| formula | system | method | remark | Bader charge of the reacting W atom at the transition state [e] | Bader charge of the reacting Cl atom at the transition state [e] |
|---|---|---|---|---|---|
| Ta(110) clean surface | reaction WCl4* → WCl3* + Cl* (further dissociation; following WCl5 → WCl4* + Cl*; the grafted W is bonded to four Ta of the surface), surface supercell of 1.23 nm² | r2SCAN+rVV10 | the starting surface has a lower form | 0.32 | -0.71 |
| hydroxylated α-cristobalite SiO2(101) with 4.9 single silanols per nm² | reaction O-WCl4* + H2 → O-WHCl3* + HCl (co-reactant's ligand exchange; following O-H* + WCl5 → O-WCl4* + HCl; the grafted W is bonded to one O and one OH of the surface), surface supercell of 1.63 nm² | r2SCAN+rVV10 | - | 2.34 | -0.42 |